Calculated properties

| Formula | Space group | Case | Functional | Result |
|---|---|---|---|---|
| AlFe2Si | No. 123 | (110) slab, 11.8 Å thick layer | MGGAC | net magnetization 0.37 μB/atom |
| LiSe2Tb | No. 166 | (11-20) slab, 8.1 Å thick layer | HSE06 | computed VBM–CBM gap 2.49 eV |
| BeHg5Te6 | No. 8 | (010) slab, 6.7 Å thick layer | SCAN+rVV10 | ionization potential 5.17 eV |
| MoSeTe | - | Te-site P in a sheet, substituted fraction x = 1/12 | PBEsol | M_tot per cell 1 Bohr magnetons; largest on-site spin moment 0.225 Bohr magnetons |
| La3SO3 | R-3 | - | evGW0@r2SCAN | computed VBM–CBM gap 1.55 eV |
| CuMnZr2 | No. 123 | - | PET-OMat-S (machine-learned potential) | cell volume per atom 16.9 A^3/atom |
| AuGa3Ti4 | No. 123 | - | r2SCAN | cell volume per atom 15.8 A^3/atom |
| Cl3Tc | No. 12 | two-dimensional crystal, 3-layer-thick film | rVV10 | WF 5.55 eV |